DFT results

Task: estimate the HSE06 on r2SCAN geometries result for an O atom (bonded to 1 Ga and 2 Zn; 3.05 Å from the defect) at interstitial H (charge -1; as a hydroxyl; nearest metals Zn at 2.5 Å, In at 2.7 Å, Zn at 2.7 Å, Ga at 3.0 Å and Zn at 3.2 Å) in amorphous InGaZnO4 of low density (5.24 g/cm³) (remark: such values missed their lab check; a learned potential made the glass; metals trap two of the electrons, and in HSE06 such forms are almost never as stable as charge +1; includes a lasting rearrangement of the glass; the sign means little, as η is near 1).
Answer: ¹⁷O C_Q 4.94 MHz